[RPBE//rev-vdW-DF2] SiCl2SiCl3 adsorbed on the Co/Si-terminated CoSi2(110) surface (remark: the same calculation in rev-vdW-DF2 missed its lab check): E_f [HCl(g)/SiH4(g)/H2(g) reference] = -3.54 eV